Computed values

crystal, space group, method, energy of formation [eV/atom]
SnNbHf, I4/mmm, DFT (r2SCAN), -0.4
Fe5MoGe2, P-4m2, PET-OMat-S (machine-learned potential), 0.0
ZnRh2Mo, P4/mmm, hybrid DFT (HSE06), -0.4
BaTaRuAs2, I-4m2, SevenNet-0 (machine-learned potential), -0.7